Simulation summary

| crystal | symmetry | system | method | result |
|---|---|---|---|---|
| fluorite-type RaF2(1 1 0) | - | 9.0 Å film | HSE06 | ionization potential 7.60 eV |
| LiBaGaP2 | C2/m | - | PET-OMat-S (machine-learned potential) | volume per atom 22.6 Å3/atom |